First-principles data

r²SCAN predicts that YAuSi (space group Pmmm) has a density of states at the Fermi level with spin-orbit coupling of 0.38 per eV per atom.
r²SCAN predicts that V12Ga3Sb (space group Pmmm) has a density of states at the Fermi level with spin-orbit coupling of 0.97 per eV per atom.
r²SCAN gives Ba8AgAu2N (space group Cmmm) a density of states at the Fermi level with spin-orbit coupling of 0.81 per eV per atom.
r²SCAN predicts that Ti$_{2}$Mn$_{2}$Ir$_{2}$AlSi (space group P$\bar{4}$m2) has a density of states at the Fermi level with spin-orbit coupling of 0.07 per eV per atom and a cohesive energy with SOC of 5.32 eV per atom.
r²SCAN gives NbPt3 (space group Pmmn) a density of states at the Fermi level with spin-orbit coupling of 0.57 per eV per atom and a cohesive energy with SOC of 6.15 eV per atom.
r2SCAN+rVV10 predicts that ordered Y$_{3}$RhTe$_{1.5}$S$_{0.5}$ (space group C2/m) has a density of states at the Fermi level with spin-orbit coupling of 0.52 per eV per atom.
r²SCAN gives Sr$_{2}$CaBiO$_{6}$ (space group P2$_{1}$/c) a density of states at the Fermi level with spin-orbit coupling of 0.48 per eV per atom.
r²SCAN gives Hf2Cu2Ga3 (space group Cmcm) a density of states at the Fermi level with spin-orbit coupling of 0.23 per eV per atom.